First-principles data

compound; case; functional; remark; result
W native oxide, modeled as a-WO3 with 4.1 OH/nm²; "reaction O-H* + MoO2Cl2 → O-MoO2Cl* + HCl at a full inhibitor layer of bis(dimethylamino)dimethylsilane (bound by SiMe2(NMe2)2 + 2 H* → SiC4H13N* + C2H7N; 2.0 per nm²), less one molecule per cell,, lateral cell area: 1.46 nm²"; rev-vdW-DF2//r2SCAN+rVV10; "not checked against measurements; from a constrained structure, not a true saddle; one patch of a glass that a learned potential made"; "ETS relative to the separated reactants -0.67 eV; barrier height measured from the adsorbed state 0.47 eV; ΔETS = ETS(with inhibitor) − ETS(without inhibitor), best site on each surface -0.56 eV"
a-Si3N4 with 4.3 NH2/nm² and 4.3 NH/nm²; "reaction [C11H19O2]* + MoCl5 → Cl* + [C11H19O2]MoCl4 at a full inhibitor layer of 2,2,6,6-tetramethyl-3,5-heptanedione (enol) (bound by Hthd + NH2* → C11H19O2* + NH3; 1.7 per nm²), less one molecule per cell,, lateral cell area: 1.16 nm²"; rev-vdW-DF2//r2SCAN+rVV10; "not checked against measurements; a higher saddle may lie on the way; from a constrained structure, not a true saddle; its edge-sharing tetrahedra may be unusually reactive; one patch of a glass that a learned potential made; the reference layer relaxed to a lower form; the slab has a lower form"; ETS relative to the separated reactants 2.43 eV
amorphous Al2O3 with 7.2 OH per 100 Å² of surface; "reaction O-H* + MoO2Cl2 → O-MoO2Cl* + HCl at a full inhibitor layer of (diethylamino)trimethylsilane (bound by SiMe3(NEt2) + H* → SiC3H9* + C4H11N; 2.7 per nm²), lateral cell area: 1.11 nm²"; rev-vdW-DF2//r2SCAN+rVV10; "not checked against measurements; one patch of a glass that a learned potential made; the slab has a lower form"; "ETS relative to the separated reactants 0.34 eV; barrier height measured from the adsorbed state 0.72 eV; E(adsorbed products) − E(separated reactants) -0.21 eV; reaction energy from the separated reactants to the separated products -0.06 eV"
clean Cu(111) surface; "reaction HfCp(NMe2)3 → Hf(C5H5)(NMe2)2* + NMe2* (HfCp(NMe2)3 = (cyclopentadienyl)tris(dimethylamido)hafnium) at a full inhibitor layer of butyl(dimethylamino)dimethylsilane (bound by SiMe2(nBu)(NMe2) → SiC8H20N* + ½ H2; 1.3 per nm²), lateral cell area: 1.48 nm²"; optB88-vdW//r2SCAN+rVV10; "not checked against measurements; the inhibitors move aside, over an unknown barrier"; "ETS relative to the separated reactants 0.65 eV; barrier height measured from the adsorbed state 1.80 eV; ΔETS = ETS(with inhibitor) − ETS(without inhibitor), best site on each surface 1.05 eV; E(adsorbed products) − E(separated reactants) 0.53 eV"
amorphous HfO2 with 6.7 OH per 100 Å² of surface; "reaction O-H* + HfCp2Me2 → O-Hf(C5H5)Me2* + CpH (HfCp2Me2 = bis(cyclopentadienyl)dimethylhafnium) at a full inhibitor layer of (dimethylamino)trimethylsilane (bound by SiMe3(NMe2) + H* → SiC3H9* + C2H7N; 2.5 per nm²), lateral cell area: 1.19 nm²"; rev-vdW-DF2//r2SCAN+rVV10; "not checked against measurements; from a constrained structure, not a true saddle; one patch of a glass that a learned potential made"; "ETS relative to the separated reactants 1.77 eV; barrier height measured from the adsorbed state 2.43 eV; ΔETS = ETS(with inhibitor) − ETS(without inhibitor), best site on each surface 1.54 eV"
bare W(110); "reaction HfCp2Me2 → Hf(C5H5)2Me* + Me* (HfCp2Me2 = bis(cyclopentadienyl)dimethylhafnium) at a full inhibitor layer of trimethoxy(propyl)silane (bound by Si(nPr)(OMe)3 → SiC5H13O2* + CH2O* + ½ H2; 2.0 per nm²), 1.48 nm² cell"; rev-vdW-DF2//r2SCAN+rVV10; "not checked against measurements; an unconfirmed saddle; the inhibitors move aside, over an unknown barrier"; "ETS relative to the separated reactants 1.14 eV; barrier height measured from the adsorbed state 1.85 eV; ΔETS = ETS(with inhibitor) − ETS(without inhibitor), best site on each surface 3.02 eV"
amorphous SiO2 with 4.1 OH per nm²; "reaction O-H* + HfCp2Cl2 → O-Hf(C5H5)Cl2* + CpH (HfCp2Cl2 = dichlorobis(cyclopentadienyl)hafnium) at a full inhibitor layer of (dimethylamino)trimethylsilane (bound by SiMe3(NMe2) + H* → SiC3H9* + C2H7N; 2.8 per nm²), 1.45 nm² cell"; ωB97M-V//r2SCAN+rVV10; "not checked against measurements; a higher saddle may lie on the way; a spectator ligand has slipped on or left its metal; one patch of a glass that a learned potential made; the slab has a lower form"; "ETS relative to the separated reactants 3.39 eV; barrier height measured from the adsorbed state 4.15 eV; ΔETS = ETS(with inhibitor) − ETS(without inhibitor), best site on each surface 3.20 eV"
hydroxylated m-ZrO2(-111) surface (4.5 bridging OH/nm²); "reaction [C4H10O3P]H* + Ru(EtCp)2 → [C4H10O3P]Ru(EtCp)* + EtCpH (Ru(EtCp)2 = bis(ethylcyclopentadienyl)ruthenium) at a full inhibitor layer of butylphosphonic acid (bound by BuPO3H2 + OH* → PC4H10O3* + H2O; 4.5 per nm²), lateral cell area: 1.33 nm²"; ωB97M-V//r2SCAN+rVV10; "not checked against measurements; the reference layer relaxed to a lower form"; "ETS relative to the separated reactants 2.32 eV; barrier height measured from the adsorbed state 3.30 eV; E(adsorbed products) − E(separated reactants) 1.33 eV; reaction energy from the separated reactants to the separated products 2.28 eV"
bare Ru(0001); "reaction AlMe3 → C3H8Al* + H* (by C-H scission; AlMe3 = trimethylaluminium) at a full inhibitor layer of (dimethylamino)trimethylsilane (bound by SiMe3(NMe2) → SiC5H14N* + ½ H2; 1.9 per nm²), 1.57 nm² cell"; r2SCAN+rVV10; "not checked against measurements; from a constrained structure, not a true saddle; the inhibitors move aside, over an unknown barrier; the top may be a constrained point on the way into the layer"; "ETS relative to the separated reactants -0.13 eV; ΔETS = ETS(with inhibitor) − ETS(without inhibitor), best site on each surface 1.59 eV"
bare Mo(110); "reaction Hf(NMe2)4 → Hf(NMe2)3* + NMe2* (Hf(NMe2)4 = tetrakis(dimethylamido)hafnium) at a full inhibitor layer of acetic acid (bound by AcOH → C2H3O* + O* + ½ H2; 3.9 per nm²), 1.54 nm² cell"; rev-vdW-DF2//r2SCAN+rVV10; "not checked against measurements; an unconfirmed saddle"; "ETS relative to the separated reactants 0.11 eV; barrier height measured from the adsorbed state 0.87 eV; ΔETS = ETS(with inhibitor) − ETS(without inhibitor), best site on each surface 2.85 eV"
amorphous TiO2 with 4.1 OH per 100 Å² of surface; "reaction O-H* + HfCl4 → O-HfCl3* + HCl at a full inhibitor layer of (dimethylamino)trimethylsilane (bound by SiMe3(NMe2) + H* → SiC3H9* + C2H7N; 3.4 per nm²), less one molecule per cell,, lateral cell area: 1.46 nm²"; ωB97M-V//r2SCAN+rVV10; "not checked against measurements; one patch of a glass that a learned potential made"; "ETS relative to the separated reactants -0.88 eV; barrier height measured from the adsorbed state 1.09 eV; ΔETS = ETS(with inhibitor) − ETS(without inhibitor), best site on each surface 0.56 eV; E(adsorbed products) − E(separated reactants) -1.15 eV; reaction energy from the separated reactants to the separated products -0.89 eV"
OSG (SiCOH) with a Si-CH2-Si to Si-O-Si ratio of 1:3 (Si32C16O48H32 cell); reaction Si-O + H2O → Si-OH + H-O of one molecule with one Si-O bond, one bond chosen as representative, 1.64 Å long, coordination 2 O + 2 C at the attacked Si and 2 Si at the leaving O, angle at that O 131°; r2SCAN on r2SCAN+rVV10 geometries; "barely checked against measurements; the glass is a bond-switching model; probably about 0.2 eV too low, to judge by coupled cluster on molecules; the highest of 2 saddles"; "relative TS energy ΔETS (w.r.t. the gas-phase reactant and guest-free glass) 1.55 eV; reaction barrier measured from the molecule's most stable state beside the bond 1.98 eV"